Computed values

Within r²SCAN on HSE06 geometries, a pair made of substitutional Si on the Hf site and substitutional Si on the Hf site in ferroelectric orthorhombic hafnium dioxide (charge +1, spin 1/2, about C1 symmetry, nucleus: Si with 5 O at 1.69 to 1.81 Å, part of the defect, 1.81 Å from the atom with the most spin) (remark: a lower, rearranged state exists; the electron may be partly the host's own) is found to have a net spin within the atom's Voronoi cell of -0.014 electrons.
the gas-phase dissociation LaEt3⁻ → LaEt2⁻ (rearranged) + C2H5 was studied in ωB97M-V//ωB97X-D3(BJ) (remark: not checked against measurements), where its dissociation energy (T = 0 K) equals 2.28 eV.
Within HSE06 on r²SCAN geometries, an O atom (neighbours Ga at 1.87 Å (which has 4 O), Ga at 1.87 Å (4 O), In at 2.20 Å (3 O); 3.92 Å from the defect) at an O vacancy holding one H (charge 0; as H on metal; the missing O was bonded to 1 In and 2 Zn; nearest metals Zn at 1.6 Å, Zn at 2.0 Å, In at 2.1 Å, Zn at 3.8 Å and In at 4.0 Å) in amorphous InGaZnO4 of low density (5.24 g/cm³) (remark: not checked against measurements; a learned potential made the glass; it may ionize in a larger cell; this form is never the stable one in HSE06) is found to have a ¹⁷O Fermi contact term of -120 MHz, a smallest-magnitude principal value of the ¹⁷O hyperfine tensor of -112 MHz, an intermediate-magnitude principal component of the oxygen-17 hyperfine interaction of -112 MHz and a principal value of A(¹⁷O) with the largest magnitude of -137 MHz.
the aqueous cleavage of the Si-N bond of SiCl(OH)2-NHSiH3 (a cluster model of nitride with leftover Cl) by H3PO4 with H3O⁺ (3 further explicit waters, etchant at 1 mol/L, its parts already together, associative path) was studied in LC-ωPBE-D3(BJ)/SMD//B3LYP-D4 (remark: this method missed its lab check; the change with temperature is unreliable; ωB97M-V's Si-N barriers are far below those from measured etch rates), where its log₁₀(k_TST/s⁻¹) per bond (80 °C, [preassociated etchant] = 1 M) equals 6.2 and its log₁₀(k_TST/s⁻¹) per bond (160 °C, [preassociated etchant] = 1 M) equals 5.4.